DFT results

NaVO(PO<sub>4</sub>) (space group Pnma) / r2SCAN+U shifted to the HSE06 gap / direct absorption onset at α = 1 μm⁻¹: 3.55 eV / computed absorption onset energy minus bandgap: 0.20 eV / direct absorption onset at α = 10 μm⁻¹: 4.71 eV / α at 589 nm (direct transitions only): 0.00 per μm / maximum theoretical PV efficiency for a 0.5-micrometer-thick absorber (direct absorption only): 1.0 %
La2Rh4PdAs3 (space group P-4m2) / r2SCAN / La 5d PDOS per atom integrated over occupied states: 2.1 / lanthanum 5d band centre (filled states only, Fermi level at zero): -2.80 eV / La 4f PDOS per atom integrated over occupied states: 0.2 / lanthanum 4f band centre (filled states only, Fermi level at zero): -1.87 eV / Rh 4d PDOS per atom integrated over occupied states: 8.3 / rhodium 4d band centre (filled states only, Fermi level at zero): -2.74 eV
FeB-type TiB / r2SCAN / bare intraband plasma frequency ħω_p: 4.47 eV / lowest of the three principal unscreened plasma energies: 3.35 eV / lowest plasmon energy ħω_pl: 9.83 eV / percentage of solar radiation absorbed by an opaque slab: 49 % / light transmittance τ<sub>v</sub> of a 10 nm layer: 26 % / width of the hyperbolic region: 0.00 eV
La<sub>3</sub>YAu<sub>2</sub> intermetallic (space group Pmc2<sub>1</sub>) / r2SCAN / bare intraband plasma frequency ħω_p: 2.58 eV / lowest of the three principal unscreened plasma energies: 1.93 eV / lowest plasmon energy ħω_pl: 11.23 eV / plasmonic figure of merit −ε′/ε″ at 633 nm: 0.32 / percentage of solar radiation absorbed by an opaque slab: 40 % / light transmittance τ<sub>v</sub> of a 10 nm layer: 25 %
C<sub>20</sub>H<sub>22</sub>F<sub>4</sub>O<sub>6</sub>S<sub>2</sub> (space group C2) / r2SCAN+rVV10 / ⟨q<sub>Bader</sub>⟩(C): 0.12 e / ⟨q<sub>Bader</sub>⟩(H): 0.08 e / ⟨q<sub>Bader</sub>⟩(O): -1.33 e / ⟨q<sub>Bader</sub>⟩(S): 3.27 e / ⟨q<sub>Bader</sub>⟩(F): -0.67 e
Sr<sub>2</sub>CuAu<sub>3</sub>Ge<sub>4</sub> (strontium copper gold germanide) (space group P-4m2) / r2SCAN / Ge 4p PDOS per atom integrated over occupied states: 3.2 / germanium 4p band centre (filled states only, Fermi level at zero): -3.09 eV
LuNi<sub>5</sub> intermetallic (space group P6/mmm) / r2SCAN / formation energy: -0.30 eV per atom
CaHg(SO<sub>4</sub>)<sub>2</sub> (space group P-3m1) / r2SCAN shifted to the HSE06 gap / direct absorption onset at α = 1 μm⁻¹: 4.52 eV / computed absorption onset energy minus bandgap: 0.34 eV / direct absorption onset at α = 10 μm⁻¹: 5.30 eV / α at 589 nm (direct transitions only): 0.00 per μm / maximum theoretical PV efficiency for a 0.5-micrometer-thick absorber (direct absorption only): 0.0 %
Rb<sub>3</sub>Sc<sub>2</sub>NpS<sub>6</sub> (rubidium scandium neptunium sulfide) (space group C2/m) / HSE06 / computed E<sub>g</sub> (direct): 1.79 eV
Pt14CuGa (space group Amm2) / r2SCAN / volume: 15.0 Å³/atom
GaCrTi<sub>3</sub>Se<sub>8</sub> (gallium chromium titanium selenide) (space group R3m) / r2SCAN / compression modulus: 56 GPa
Ba<sub>5</sub>Sr<sub>2</sub>MgZn<sub>2</sub> intermetallic (space group P4/mbm) / r2SCAN / net spin moment: 0.00 μB per atom
Y6MgCo2 (space group Immm) / r2SCAN / smallest cobalt–cobalt separation d<sub>min</sub>: 2.20 Å / distance between the nearest yttrium and cobalt atoms: 2.73 Å / distance between the nearest yttrium and magnesium atoms: 3.12 Å
Y<sub>2</sub>Ti<sub>2</sub>O<sub>5</sub>S<sub>2</sub> (space group I4/mmm) / r2SCAN / K/μ: 2.10 / longitudinal speed of sound: 7.39 km/s / shear wave velocity: 3.98 km/s / mean sound velocity v<sub>m</sub>: 4.45 km/s / characteristic Debye temperature Θ: 539 K / theoretical minimum κ<sub>L</sub>: 1.4 W/m-K
RbAu(SO<sub>4</sub>)<sub>2</sub> (space group P-1) / r2SCAN / Bader volume averaged over Rb sites: 25.7 Å3 / Bader volume averaged over Au sites: 19.7 Å3 / Bader volume averaged over S sites: 3.7 Å3 / Bader volume averaged over O sites: 15.7 Å3
TiFeIn<sub>5</sub> intermetallic (space group P4/mmm) / r2SCAN / Bader volume averaged over Ti sites: 13.9 Å3 / Bader volume averaged over Fe sites: 14.8 Å3 / Bader volume averaged over In sites: 23.3 Å3
Sc<sub>4</sub>RuCu<sub>3</sub> intermetallic (space group P4/mmm) / r2SCAN / reflection dip wavelength λ<sub>dip</sub>: 420 nm / R at the reflectance dip: 34 %
KC6OF5·2H2O (space group C2/c) / r2SCAN+rVV10 / compression modulus: 23 GPa
Y<sub>2</sub>PdSi<sub>3</sub> (yttrium palladium silicide) (space group Imm2) / r2SCAN / computed energy band gap: 0.00 eV
MgAu<sub>4</sub>Al intermetallic (space group C2/m) / r2SCAN / intraband plasma frequency: 7.14 eV / v<sub>F</sub>,rms: 11.2 ×10⁵ m/s / resistivity–mean free path product (ρλ): 11.1 ×10⁻¹⁶ Ω m² / ħω_p,min: 6.72 eV / largest intraband plasma frequency: 7.46 eV / resistivity–mean free path product along the best axis: 10.2 ×10⁻¹⁶ Ω m²
Ni<sub>9</sub>IrZn<sub>2</sub> intermetallic (space group P4/mmm) / r2SCAN / real dielectric function ε<sub>1</sub>(633 nm): -14 / imaginary relative permittivity (2nk) at 633 nm: 25
Cs<sub>3</sub>Rb<sub>2</sub>TlCl<sub>6</sub> (cesium rubidium thallium chloride) (space group C2/m) / r2SCAN + SOC / spin-orbit-induced spin splitting in the valence band: 0.00 meV / valence-band spin-splitting strength α<sub>v</sub>: 0.00 eV Å / conduction-band spin splitting: 0.00 meV / CB spin-splitting coefficient α: 0.00 eV Å
TiCoPdSn intermetallic (space group I-4m2) / r2SCAN / CIELAB lightness L*: 75 / color coordinate a*: 2 / CIELAB b*: -1 / CIE 1976 a,b chroma: 2
MoFeAs<sub>2</sub> (molybdenum iron arsenide) (space group Pmc2<sub>1</sub>) / r2SCAN / As 4p PDOS per atom integrated over occupied states: 3.5 / arsenic 4p band centre (filled states only, Fermi level at zero): -4.41 eV